Calculated properties

crystal & system & theory & remark & adlayer thickness from the outermost atom of the uncoated surface to that of the adsorbates, disregarding hydrogen [Å] \\
\hline
Al$_{2}$O$_{3}$(0001) (α phase, clean surface) & ordered monolayer of the phosphonic acid C6H6F9O3P (R-PO(OH)2 → RPO3H* + H*, R = 1H,1H,2H,2H-perfluorohexyl, H* on a surface anion), 2.04 molecules/nm², 2 per cell & rev-vdW-DF2 & this kind of calculation missed its lab check; protons moved, so the layer isn't quite the equation's product; includes a rearrangement of the surface & 7.7 \\
clean tungsten (110) surface & ordered monolayer of the thiol C8H18S (R-SH → RS* + ½ H2, R = octyl), 4.72 molecules/nm², 1 per cell & rev-vdW-DF2 & this kind of calculation missed its lab check & 10.7 \\
clean anatase TiO$_{2}$(101) surface & ordered monolayer of the phosphonic acid C4H11O3P (R-PO(OH)2 → RPO3H* + H*, R = butyl, H* on a surface anion), 3.45 molecules/nm², 2 per cell & rev-vdW-DF2 & this kind of calculation missed its lab check & 5.8 \\
clean copper (111) surface & ordered monolayer of the phosphonic acid C11H23O3P (R-PO(OH)2 → RPO3H* + ½ H2, R = undec-10-enyl), 5.21 molecules/nm², 2 per cell & rev-vdW-DF2 & this kind of calculation missed its lab check & 15.3 \\
clean molybdenum (110) surface & ordered monolayer of the phosphonic acid C4H11O3P (R-PO(OH)2 → RPO3* + H2, R = butyl), 4.77 molecules/nm², 1 per cell & rev-vdW-DF2 & this kind of calculation missed its lab check & 7.2 \\